{"formula": "an O vacancy near the interface of SiO2 on 4H-SiC(11-20)", "case": "3.2 Å into the amorphous SiO2 from interface 1, total charge 0, reaction: Si-Si + H2 → Si-H + H-Si", "xc": "r²SCAN+rVV10 + transition-state theory with a kT/h prefactor", "remark": "one path at one site in one model; may include a change elsewhere in the stack; not checked against measurements", "log10 of the zero-point-corrected forward rate per second (at 125 °C)": -21.0, "log10 of the zero-point-corrected forward rate per second (at 400 °C)": -6.9, "log10 of the zero-point-corrected reverse rate per second (at 125 °C)": -19.8, "log10 of the zero-point-corrected reverse rate per second (at 400 °C)": -6.2}
{"formula": "Si dangling bond back-bonded to three O atoms near the SiO2/Si(110) interface", "case": "4.3 Å into the amorphous SiO2 from interface 2, total charge 0, reaction: Si-H + HF → Si-F + H2", "xc": "r²SCAN+rVV10 + transition-state theory with a kT/h prefactor", "remark": "one path at one site in one model; the reactants have a lower arrangement; not checked against measurements", "log10 of the zero-point-corrected forward rate per second (at 125 °C)": -1.2, "log10 of the zero-point-corrected forward rate per second (at 400 °C)": 4.8}
{"formula": "a Ga dangling bond (backed by three N) near the interface of SiO2 on the polar faces of Al0.25Ga0.75N", "case": "0.6 Å into the Al0.25Ga0.75N from interface 1, the metal face, (0001), of Al0.25Ga0.75N against SiO2, total charge 0, reaction: among the atoms of Ga• + NH3, a step that breaks N-H and forms Ga-H", "xc": "LC-ωPBE + transition-state theory with a kT/h prefactor", "remark": "one path at one site in one model; a more direct path may be much lower; not checked against measurements", "log10 of the zero-point-corrected forward rate per second (at 125 °C)": -3.4, "log10 of the zero-point-corrected forward rate per second (at 400 °C)": 3.5}
{"formula": "N DB with two Si back bonds near the Si3N4/Al0.25Ga0.75N interfaces on the polar faces", "case": "2.4 Å into the amorphous Si3N4 from interface 2, the N face, (000-1), of Al0.25Ga0.75N against Si3N4, total charge 0, reaction: N-H + H′2 → N-H′ + HH′", "xc": "HISS + transition-state theory with a kT/h prefactor", "remark": "one path at one site in one model; an end point may not be fully relaxed; more than one step, with one saddle converged; not checked against measurements", "log10 of the zero-point-corrected forward rate per second (at 125 °C)": -2.5, "log10 of the zero-point-corrected forward rate per second (at 400 °C)": 4.1}
{"formula": "a Ge dangling bond (backed by two Si and one Ge) near the interface of SiO2 on relaxed Si0.75Ge0.25(001)", "case": "1.4 Å into the Si0.75Ge0.25 from interface 1, total charge 0, reaction: Ge• + H2O → Ge-OH + H", "xc": "r²SCAN + transition-state theory with a kT/h prefactor", "remark": "one path at one site in one model; the released atom ends up bonded, not free; more than one step, with one saddle converged; not checked against measurements", "log10 of the zero-point-corrected forward rate per second (at 125 °C)": -5.0, "log10 of the zero-point-corrected forward rate per second (at 400 °C)": 2.6}
{"formula": "a regular Si-O bond near the interface of amorphous Y2O3 on amorphous SiO2", "case": "0.7 Å into the amorphous SiO2 from interface 1, total charge 0, reaction: among the atoms of Si-O + a free H atom, a step that breaks Y-O, Y-O and Si-O and forms Y-O, Y-O, Y-O and O-H", "xc": "r²SCAN+rVV10 + transition-state theory with a kT/h prefactor", "remark": "one path at one site in one model; a more direct path may be much lower; an end point may not be fully relaxed; may include a change elsewhere in the stack; not checked against measurements", "log10 of the zero-point-corrected forward rate per second (at 125 °C)": -0.2, "log10 of the zero-point-corrected forward rate per second (at 400 °C)": 5.4, "log10 of the zero-point-corrected reverse rate per second (at 125 °C)": -3.5, "log10 of the zero-point-corrected reverse rate per second (at 400 °C)": 3.5}
{"formula": "vacant O site near the junction of Si4O5N2 with the (001) surface of Si", "case": "1.3 Å into the Si from interface 2, total charge 0, reaction: Si-Si + H2 → Si-H + H-Si", "xc": "RPBE + transition-state theory with a kT/h prefactor", "remark": "one path at one site in one model; not checked against measurements", "log10 of the zero-point-corrected forward rate per second (at 125 °C)": 1.2, "log10 of the zero-point-corrected forward rate per second (at 400 °C)": 6.2, "log10 of the zero-point-corrected reverse rate per second (at 125 °C)": -2.1, "log10 of the zero-point-corrected reverse rate per second (at 400 °C)": 4.3}
{"formula": "regular Ge-Ge bond near the GeO2/Ge(001) interface (model 2)", "case": "0.0 Å into the Ge from interface 1, total charge 0, reaction: Ge-Ge + H2O → Ge-OH + H-Ge", "xc": "HSE06 + transition-state theory with a kT/h prefactor", "remark": "one path at one site in one model; the bonds that change differ from those named; not checked against measurements", "log10 of the zero-point-corrected forward rate per second (at 125 °C)": -8.7, "log10 of the zero-point-corrected forward rate per second (at 400 °C)": 0.4, "log10 of the zero-point-corrected reverse rate per second (at 125 °C)": -0.3, "log10 of the zero-point-corrected reverse rate per second (at 400 °C)": 5.3}
{"formula": "an O vacancy near the interface of amorphous SiO2 on β-Ga2O3(-201)", "case": "1.7 Å into the β-Ga2O3 from interface 1, total charge 0, reaction: the O vacancy + H2 → 2 H on its cations", "xc": "HISS + transition-state theory with a kT/h prefactor", "remark": "one path at one site in one model; not checked against measurements", "log10 of the zero-point-corrected forward rate per second (at 125 °C)": 1.3, "log10 of the zero-point-corrected forward rate per second (at 400 °C)": 6.3, "log10 of the zero-point-corrected reverse rate per second (at 125 °C)": -16.2, "log10 of the zero-point-corrected reverse rate per second (at 400 °C)": -4.1}
{"formula": "vacant O site near the interface of SiO2 on the (001) surface of Si0.5Ge0.5 strained to Si", "case": "2.0 Å into the amorphous SiO2 from interface 1, total charge +1, reaction: among the atoms of Si-H-Si, a step that breaks Si-H and forms Si-Si and O-H", "xc": "r²SCAN + transition-state theory with a kT/h prefactor", "remark": "one path at one site in one model; a more direct path may be much lower; not checked against measurements", "log10 of the zero-point-corrected forward rate per second (at 125 °C)": -20.3, "log10 of the zero-point-corrected forward rate per second (at 400 °C)": -6.5}
{"formula": "near-interfacial In DB backed by one O and two P in the Al2O3/InP(001) heterostructure (In-terminated substrate)", "case": "0.5 Å into the InP from interface 1, the upper cation-terminated (001) face of InP against Al2O3, total charge 0, reaction: In-H → bare In + H in a nearby bond", "xc": "HSE06 + transition-state theory with a kT/h prefactor", "remark": "one path at one site in one model; the bonds that change differ from those named; not checked against measurements", "log10 of the zero-point-corrected forward rate per second (at 125 °C)": -4.6, "log10 of the zero-point-corrected forward rate per second (at 400 °C)": 2.8, "log10 of the zero-point-corrected reverse rate per second (at 125 °C)": 6.1, "log10 of the zero-point-corrected reverse rate per second (at 400 °C)": 9.1}
{"formula": "near-interface Ge dangling bond with three Ge back-bonds at SiO2/Ge(001)", "case": "1.1 Å into the Ge from interface 2, total charge 0, reaction: Ge• + H2O → Ge-OH + H", "xc": "HSE06 + transition-state theory with a kT/h prefactor", "remark": "one path at one site in one model; the released atom ends up bonded, not free; a higher saddle may be missing; not checked against measurements", "log10 of the zero-point-corrected forward rate per second (at 125 °C)": -8.8, "log10 of the zero-point-corrected forward rate per second (at 400 °C)": 0.3, "log10 of the zero-point-corrected reverse rate per second (at 125 °C)": 5.0, "log10 of the zero-point-corrected reverse rate per second (at 400 °C)": 8.5}
{"formula": "a regular Si-O bond near the interface of HfO2 on Si(001)", "case": "0.4 Å into the Si from interface 1, the upper (001) face of Si against HfO2, total charge 0, reaction: Si-O + H2 → Si-H + H-O", "xc": "r²SCAN + transition-state theory with a kT/h prefactor", "remark": "one path at one site in one model; not checked against measurements", "log10 of the zero-point-corrected forward rate per second (at 125 °C)": -14.5, "log10 of the zero-point-corrected forward rate per second (at 400 °C)": -3.1}
{"formula": "a regular O atom near the interface of amorphous HfO2 on amorphous InGaZnO4", "case": "5.6 Å into the amorphous HfO2 from interface 2, total charge +1, reaction: O-H → H on another O, sought towards the channel's middle", "xc": "r²SCAN + transition-state theory with a kT/h prefactor", "remark": "one path at one site in one model; not checked against measurements", "log10 of the zero-point-corrected forward rate per second (at 125 °C)": 0.6, "log10 of the zero-point-corrected forward rate per second (at 400 °C)": 5.9, "log10 of the zero-point-corrected reverse rate per second (at 125 °C)": -4.8, "log10 of the zero-point-corrected reverse rate per second (at 400 °C)": 2.7}
{"formula": "regular Al-O bond near the a-Al2O3/a-Si3N4 interface", "case": "1.1 Å into the amorphous Al2O3 from interface 1, total charge 0, reaction: Al-O + H2 → Al-H + H-O", "xc": "r²SCAN + transition-state theory with a kT/h prefactor", "remark": "one path at one site in one model; not checked against measurements", "log10 of the zero-point-corrected forward rate per second (at 125 °C)": -7.3, "log10 of the zero-point-corrected forward rate per second (at 400 °C)": 1.2, "log10 of the zero-point-corrected reverse rate per second (at 125 °C)": 7.5, "log10 of the zero-point-corrected reverse rate per second (at 400 °C)": 9.9}
{"formula": "an As dangling bond (backed by one As, one Ga and one In) near the interface of Al2O3 on As-terminated In0.5Ga0.5As(001)", "case": "1.3 Å into the In0.5Ga0.5As from interface 1, the upper As-terminated (001) face of In0.5Ga0.5As against Al2O3, total charge 0, reaction: As-H → bare As + H on a nearby anion", "xc": "HSE06 + transition-state theory with a kT/h prefactor", "remark": "one path at one site in one model; not checked against measurements", "log10 of the zero-point-corrected forward rate per second (at 125 °C)": -9.9, "log10 of the zero-point-corrected forward rate per second (at 400 °C)": -0.4}